Calculated properties

crystal & space group & expt. & functional & result \\
\hline
SnS & P4/nmm, No. 129 & SnS (Pnma): density 5.08 g/cm³ (288 to 298 K), cohesive energy 682 kJ/mol, or 3.53 eV per atom (heats of formation) & r2SCAN+rVV10 & theoretical density 4.90 g/cc; formation energy with respect to competing phases 62 meV atom⁻¹; E_coh 3.73 eV/atom \\
LaZn₂P₂ & P-3m1, No. 164 & - & r2SCAN & theoretical density 5.49 g/cc; formation energy with respect to competing phases 46 meV atom⁻¹; E_coh 3.58 eV/atom; D(EF) 0.38 per eV per atom \\
KAuCl₃ & I4/m, No. 87 & - & r2SCAN+rVV10 & theoretical density 4.18 g/cc; formation energy with respect to competing phases 32 meV atom⁻¹; E_coh 2.94 eV/atom \\
Zn19Si9O36(SO4) & P1 & - & r2SCAN & theoretical density 4.53 g/cc; formation energy with respect to competing phases 50 meV atom⁻¹; E_coh 4.86 eV/atom \\